formula  symmetry  case  functional  remark  total spin moment ms of the cell [μB]  highest spin moment of any atom [μB]
scandium indium nitride (ScInN2)  R-3m, no. 166  neutral nitrogen vacancy (VN), 28-atom supercell  r2SCANh  doubtful  0.500  0.022